* SrPtAuSb₂ (P2₁/m): DFT (r2SCAN) unscreened Drude plasma frequency ħω_p 3.83 eV, minimum Drude plasma frequency over polarization directions 2.82 eV, first (lowest) plasmon energy 12.71 eV, quasi-static Q_LSPR (−ε1/ε2) at 633 nm 0.00, solar absorptivity of the opaque material 45 %, daylight transmittance of a 10 nm film 35 %
* SnBi (C2/m): r²SCAN+rVV10 Sn–Sn nearest-neighbor distance 3.08 Å, shortest Sn–Bi bond length 3.14 Å